{"compound": "a-InZnO (In:Zn = 1:2)", "system": "Zn atom (with a share of the trapped electrons; neighbours O at 1.96, 2.06 and 2.07 Å; nearest metal In at 2.62 Å; 2.63 Å from the defect) at interstitial H (charge -1; as a hydroxyl; nearest metals Zn at 2.3 Å, Zn at 2.6 Å, Zn at 2.6 Å, Zn at 2.6 Å and Zn at 2.7 Å)", "method": "LAK on r²SCAN geometries", "remark": "such values missed their lab check; a learned potential made the glass; it may ionize in a larger cell; metals trap two of the electrons, and in HSE06 such forms are almost never as stable as charge +1", "⁶⁷Zn NMR quadrupolar coupling parameter C_Q [MHz]": 23.5, "quadrupolar asymmetry": 0.55}
{"compound": "a-GaZnO (Ga:Zn = 1:1)", "system": "Ga atom (neighbours O at 1.83, 1.84 and 1.96 Å; nearest metal Zn at 3.01 Å; 1.69 Å from the defect) with the most spin in its sphere at an O vacancy (charge +1; the missing O was bonded to 1 Ga and 2 Zn; nearest metals Ga at 1.7 Å, Zn at 2.0 Å, Zn at 2.1 Å, Zn at 2.9 Å and Zn at 3.8 Å)", "method": "LAK on r²SCAN geometries", "remark": "a learned potential made the glass; this form is never the stable one in HSE06", "site-projected s spin magnetisation (PAW sphere) [electrons]": 0.118, "p-electron spin moment of the atom within its PAW sphere [electrons]": 0.112, "nd↑ − nd↓ in the atom's PAW sphere [electrons]": 0.003}
{"compound": "N on S's site beside N on S's site in the same plane in free-standing monolayer 2H-MoS2", "method": "HSE06", "remark": "not checked against measurements", "E_f(q=0), references N2 gas and α-S [eV]": 4.39}
{"compound": "O interstitial defect in a low-density amorphous InGaZnO4 network (4.75 g cm⁻³)", "system": "mean over sites", "method": "r2SCAN", "remark": "a learned potential made the glass; not checked against measurements, and a related check on crystals missed", "transition level (0/2−) above Ev [eV]": 0.50}
{"compound": "rutile stannic oxide", "system": "N interstitial (N_i)", "method": "DD-RSH-CAM", "remark": "a lower state may be missing; a further charge may be stable; this method missed its lab check", "highest stable charge state [e]": 3, "lowest value of q among the stable charge states [e]": 0.00}
{"compound": "gallium(III) phosphide", "system": "Sb dopant on a Ga site (Sb_Ga), in the growth that favours it most, with chemical potentials relative to the elements of 0 eV for Sb and -1.05 eV for Ga", "method": "r²SCAN with HSE06 band edges", "remark": "the defect may not keep this charge in a larger cell; an unsure finite-size correction; not checked against measurements", "charge-state -4 formation energy (EF at the VB maximum) [eV]": 12.08}
{"compound": "Ge-Si bond breaking by H2O in the water-solvated GeH(GeH3)2-SiH3 cluster model of SiGe", "system": "3 further explicit waters, in pure water, an alternative to the lowest path found, direct path with no adduct", "method": "r²SCAN-D4/SMD//B3LYP-D4", "remark": "this method missed its lab check; ωB97M-V's barriers for Ge and SiGe are far above those from measured etch rates", "Δ‡G at 25 °C (greatest increase from the reactants or any preceding local minimum) [kJ mol⁻¹]": 195.9}
{"compound": "the reactant complex of the gas-phase abstraction Ru(PhEt)(chd) + OH → Ru(cyclo[C(CH2CH2)CHCHCHCHCH])(chd) + H2O", "system": "doublet; PhEt: ethylbenzene, chd: 1,3-cyclohexadiene", "method": "PW6B95-D3(BJ)//ωB97X-D3(BJ)", "remark": "not checked against measurements", "enthalpy relative to the separated reactants at 298 K [kJ mol⁻¹]": -127.7}
{"compound": "porous organosilicate glass (SiCOH) with two methyl groups to three Si (modelled as Si27C18O45H54)", "system": "one HF molecule, at one cell's bottleneck, centred 2.59 Å from the nearest atom of the undisturbed glass, closest contact H to O 2.27 Å", "method": "r²SCAN on r²SCAN+rVV10 geometries", "remark": "not checked against measurements; the glass is a bond-switching model; a lower path may be missing", "energy barrier for permeation from the gas phase to the highest saddle point on the most favourable path through the glass [eV]": -0.15, "Ea for diffusion (highest transition state on the easiest route through the glass vs. the most stable site) [eV]": 0.27}
{"compound": "NiAs-type nickel bismuthide", "system": "r2SCAN structure", "method": "r²SCAN + Boltzmann transport with a constant mean free path", "remark": "this method missed its lab check", "initial slope dρ_H/dB of the ordinary Hall resistivity for B ∥ a at 295 K (negative if electron-like) [×10⁻¹⁰ m³/C]": -0.589, "normal Hall coefficient at 295 K in a weak magnetic field parallel to c (negative for n-type conduction) [×10⁻¹⁰ m³/C]": -1.35, "ordinary Hall effect (OHE) coefficient averaged over orientations at 295 K (weak field, negative for electrons) [×10⁻¹⁰ m³/C]": -0.842}
{"compound": "one Ir adatom on free-standing graphene with an isolated C vacancy at a biaxial tensile strain of 6%", "method": "RPBE on r²SCAN+rVV10 geometries", "remark": "the same calculation in r2SCAN+rVV10 missed its lab check", "Eb at the lowest-energy site, relative to the free atom (positive = bound) [eV]": 9.78, "energy at the penetration transition state, referenced to the free atom [eV]": -8.55, "ΔE at the most stable site, relative to an adatom on the defect-free sheet [eV]": -8.62, "saddle-point energy for permeation through the sheet, relative to an adatom on the pristine sheet [eV]": -7.39}
{"compound": "NO2 adsorbed on hydroxylated α-Al2O3(0001), with 15.3 bridging OH per nm²", "system": "coverage 0.73 per nm², intact", "method": "r²SCAN+rVV10", "net atoms-in-molecules (Bader) charge on the adsorbate [e]": -0.08, "ΔE_vac on adsorption [eV]": 0.17, "size of the Hirshfeld-partitioned spin moment on the adsorbed species [Bohr magnetons]": 0.94}
{"compound": "MoSe2 monolayer on a polar CuBiP2Se6 monolayer", "system": "2×2 on 1×1 cells, the polar layer strained to fit, the polar layer's dipole towards MoSe2, which lies on its side with the Cu", "method": "optB86b-vdW", "remark": "not checked against measurements", "valence band offset (MoSe2 VBM minus polar-layer VBM) [eV]": 0.118, "MoSe2 VBM with respect to the vacuum level below the polar layer [eV]": -5.794, "conduction band offset of MoSe2 relative to the polar layer [eV]": 0.355, "conduction band minimum of MoSe2 relative to the vacuum level below the polar layer [eV]": -4.273}
{"compound": "amorphous phase of In-Ga-Zn-O with 1:1:4 cation stoichiometry", "system": "O atom (bonded to 1 Ga and 3 Zn; to 1 Ga and 2 Zn without the defect; 3.07 Å from the defect) at an O vacancy (charge 0; the missing O was bonded to 1 In, 1 Ga and 1 Zn; nearest metals Ga at 1.4 Å, Zn at 1.5 Å, In at 2.8 Å, Ga at 3.3 Å and Zn at 3.5 Å)", "method": "r2SCAN", "remark": "not checked against measurements; a learned potential made the glass; with the core hole its sign may differ", "O 1s binding energy shift without final-state effects, relative to the O average in the defect-free film [eV]": 0.25, "change in the atom's initial-state O 1s binding energy on introducing the defect [eV]": 0.33}
{"compound": "bond scission of adsorbed CH3O that gives HCHO* and H* on cobalt (0001)", "method": "harmonic transition-state theory on RPBE//rev-vdW-DF2", "log10 of the rate constant of the forward reaction in s⁻¹ at 200 °C": 3.1, "log10 of the rate constant of the forward reaction in s⁻¹ at 300 °C": 4.8, "log10 of the rate constant of the forward reaction in s⁻¹ at 400 °C": 6.0, "log10 of the reverse rate constant in s⁻¹ at 300 °C, per site at unit coverages": 8.7}
{"compound": "splitting of SiHOH* into co-products OH* and SiH* on the (110) face of molybdenum", "method": "non-spin-polarized r²SCAN+rVV10//rev-vdW-DF2 in VASP", "remark": "the same calculation in rev-vdW-DF2 missed its lab check; these minima needn't be the lowest", "forward reaction barrier relative to the local minimum directly before the TS [eV]": 0.258, "Ea,rev from the local minimum directly following the TS [eV]": 0.901}
{"compound": "cubic boron monoarsenide", "system": "Y dopant on a B site (Y_B), neutral, Y relaxed off the site, like an interstitial beside a vacancy, 1e20 defects/cm³", "method": "HSE06 (partly with r²SCAN force constants) + T-matrix and Boltzmann transport", "remark": "the same calculation in r2SCAN missed its lab check; from a small supercell, whose images affect the defect strongly", "relative reduction in κph (300 K) [%]": 94, "defect-induced thermal resistivity at 300 K [m K/kW]": 9.6}
{"compound": "Si2N2O", "space_group": "Cmc21", "system": "N on O's site next to N on O's site, charge +2, C1 but nearly Cs symmetry, local vibrational mode: the 2nd highest of 2, in a phonon gap", "method": "r2SCAN", "proportion of the vibrational mode's kinetic energy carried by the other atom of the defect's N pair": 0.50, "fraction of the mode's kinetic energy on one of the two N atoms of the defect": 0.37}
{"compound": "pristine monoclinic ZrO2(-111) slab after adding 5.3 HF per nm² as adsorbate", "system": "1.33 nm² cell", "method": "r²SCAN+rVV10", "remark": "a rebuilt layer, which a real surface needn't reach", "shift of the vacuum level from the unmodified surface, relative to the potential deep in the slab [eV]": 0.04}
{"compound": "glassy SiO2", "system": "reaction Si-O + H2O → Si-OH + H-O of one molecule with one Si-O bond, at one 1.63 Å bond picked as typical, with the attacked Si bonded to 4 O, and the leaving O to 2 Si at an angle of 126° to the bond", "method": "rev-vdW-DF2 on r²SCAN+rVV10 geometries", "remark": "not checked against measurements; a learned potential made the glass", "pre-reaction complex (PRC) formation energy from the free gas molecule and the empty glass host [eV]": -0.39}
{"compound": "Ti", "space_group": "P63/mmc", "system": "C migration by the interstitial mechanism, at the highest saddle for diffusion in three dimensions, C next to 6 Ti", "method": "r2SCAN", "remark": "rough, from a coarse k-mesh", "V_rel [Å^3]": 7.9}
{"compound": "ZrF4 adsorbed on bare Cu(111)", "system": "coverage 1.14 per nm², intact", "method": "vdW-DF2", "remark": "the same calculation in r2SCAN+rVV10 missed its lab check", "adsorbate binding energy Eb (more negative = stronger binding) [eV]": -0.31}
{"compound": "Ca and Ta co-doped wurtzite GaN (4.17% and 2.08% of cation sites, respectively)", "system": "stress-free, one quasi-random Ga45Ca2TaN48 cell", "method": "HSE06", "remark": "not checked against measurements", "static dielectric tensor component ε11 = ε22 at constant strain (3 ∥ c)": 9.63, "c-axis static dielectric constant, strain-clamped": 10.81}
{"compound": "clean tungsten (110) surface", "system": "reaction [C4H10O3P]H* + Hf(MeCp)2Me(OMe) → [C4H10O3P]Hf(MeCp)2(OMe)* + CH4 (Hf(MeCp)2Me(OMe) = methoxo(methyl)bis(methylcyclopentadienyl)hafnium) at a full inhibitor layer of butylphosphonic acid (bound by BuPO3H2 → PC4H10O3* + ½ H2; 5.4 per nm²), 1.48 nm² cell, gas at 10 Pa", "method": "transition-state theory on optB88-vdW//r²SCAN+rVV10", "remark": "not checked against measurements; from a constrained structure, not a true saddle; the final products' energy is unknown; with estimated vibrations", "log₁₀ of the net reaction rate per surface site (s⁻¹) at 150 °C, side reactions ignored": -55.9, "log₁₀ of the net reaction rate per surface site (s⁻¹) at 250 °C, side reactions ignored": -46.2, "log₁₀ of the net reaction rate per surface site (s⁻¹) at 350 °C, side reactions ignored": -39.6}
{"compound": "calcium monosilicide", "space_group": "Cmcm", "system": "hop of a host Ca atom into an adjacent Ca vacancy, 3.83 Å jump with fractional vector -0.5, -0.22, -0.5", "method": "LAK + a wind-force scattering model", "remark": "the same calculation in r2SCAN missed its lab check; the calculated sign isn't robust", "wind effective charge–resistivity product K for current along the hop direction (negative if the atom is pushed with the electrons) [μΩ cm]": 45}
{"compound": "second transition state in the aqueous cleavage of the Si-N bond of Si(NH2)2F-NHSiH3 (a cluster model of silicon nitride) by F⁻", "system": "2 further explicit waters, etchant at 1 mol/L, associative path; at this point: 2 H transfers", "method": "B3LYP-D4/C-PCM", "Si–N distance to the leaving group [Å]": 1.749, "imaginary-mode frequency νi (magnitude) [cm^-1]": 830}
{"compound": "face-centered cubic Rh(100) with one adsorbed O atom in each surface cell", "system": "116 Å² surface cell", "method": "r2SCAN", "avg. Rh-O bond length, deposit–substrate [Å]": 2.13}
{"compound": "β-Si3N4(0001) with 6.0 NH2/nm² and 6.0 NH/nm²", "system": "band of the C-H stretch of CH3 bonded to N (the higher in wavenumber of 2 such; 2 modes per cell) at the reacting site after the step N-H* + SiMe3(NMe2) → N-SiMe2(NMe2)* + CH4, 1.5 nm² cell", "method": "rev-vdW-DF2", "remark": "such values missed their lab check in r2SCAN+rVV10; the product may have lower forms", "intensity-weighted mean harmonic frequency [cm^-1]": 2905}
{"compound": "aluminium antimonide", "space_group": "F-43m", "system": "intrinsic-type stacking fault on the (111) plane, with 10×10²⁰ free electrons per cm³", "method": "r2SCAN", "remark": "not checked against measurements", "fault energy per unit area [mJ/m²]": 21.0}
{"compound": "HCHO adsorbate on Ni-terminated δ-Ni2Si(100) (lattice axes b < a < c)", "method": "rev-vdW-DF2", "remark": "this method missed its lab check on binding energies", "free energy of adsorption with harmonic vibrational contributions at 200 °C and 10 Pa [eV]": 0.19, "free energy of adsorption with harmonic vibrational contributions at 300 °C and 10 Pa [eV]": 0.44, "free energy of adsorption with harmonic vibrational contributions at 400 °C and 10 Pa [eV]": 0.69}
{"compound": "defect complex of an oxygen vacancy and an added nitrogen atom near the a-HfO2/a-InGaZn4O7 heterointerface", "system": "6.7 Å into the amorphous InGaZn4O7 from interface 1", "method": "r2SCAN", "remark": "one site in one model; the glass itself may hold the carrier; includes a wider rearrangement of the stack; the same calculation in HSE06 missed its lab check", "+3/+2 trap level above the valence band edge of amorphous InGaZn4O7 [eV]": 0.30, "+2/+1 trap level above the valence band edge of amorphous InGaZn4O7 [eV]": 0.77, "+2/0 trap level above the valence band edge of amorphous InGaZn4O7 [eV]": 0.74, "+1/-1 trap level above the valence band edge of amorphous InGaZn4O7 [eV]": 0.73}
{"compound": "AlN(0001) with a mixed 3:1 NH2:NH3 termination, one group on every top Al atom", "system": "reaction N-H* + MoO2Cl2 → N-MoO2Cl* + HCl, 1.00 nm² cell, gas at 10 Pa", "method": "transition-state theory on r²SCAN+rVV10", "remark": "this method missed its lab check on sticking probabilities; a higher saddle may lie on the way; a lower path may exist; includes a surface proton's move; other bonds change too; the polar slab has an unscreened field; the saddle may be that of another motion", "Arrhenius parameter Ea for the rate constant from the adsorbed state at 250 °C [eV]": 0.73, "log10 of the first-order pre-exponential factor for reaction of the adsorbed species in s⁻¹ at 250 °C": 13.4, "log10 of the rate constant from the adsorbed state in s⁻¹ at 250 °C": 6.3}